Calculated properties

Formula, Symmetry, Method, "ω_LO,max [cm-1]"
FeAg2F5, "Immm, #71", r2SCAN+U and HSE06, 579
Na2HPO4, P21/c, DFT (r2SCAN), 2772
Sn2Ca6NF, "Fm-3m, #225", DFT (r2SCAN), 452
Zr2La2O5S2, "I4/mmm, #139", DFT (r2SCAN), 945
Bi2Si2O7, C2/m, DFT (r2SCAN), 1107
Nb3CaO8, "Cm, #8", PBEsol+U, 970
ZnTlAsO4, "P21, #4", DFT (r2SCAN), 881
FeSrSbO5, "C2/c, #15", r2SCAN+U and HSE06, 812
LaAlO3, Imma, DFT (r2SCAN), 730
CsTa(PO4)2, C2/m, DFT (r2SCAN), 1290
CoMgCuF6, "C2/c, #15", r2SCAN+U and HSE06, 594
CrBiSr2O6, "C2/m, #12", r2SCAN+U and HSE06, 699
calcium dioxide, "Pna21, #33", DFT (r2SCAN), 888
Sn6TiF16, "C2/c, #15", r2SCAN and r2SCAN+rVV10, 615
SnB4S7, Pmn21, DFT (r2SCAN), 773
BaAg2SiSe2S2, C2, r2SCAN and r2SCAN+rVV10, 531
FeZnCu4Ge2S8, "Amm2, #38", r2SCAN and HSE06, 383
ZnS2, Pa-3, DFT (r2SCAN), 266
TlSbP2S6, "P21, #4", r2SCAN and r2SCAN+rVV10, 667
OsGd3O7, "Amm2, #38", r2SCAN and HSE06, 842
ZnSr2O3, "C2/c, #15", DFT (r2SCAN), 668
Ag2CuMnO4, P2/m, r2SCAN+U and HSE06, 712
Ba2SiTe2Se2, "P21/m, #11", r2SCAN and r2SCAN+rVV10, 421
chromium oxide bromide, "Pmmn, #59", r2SCAN+U+rVV10 and HSE06, 679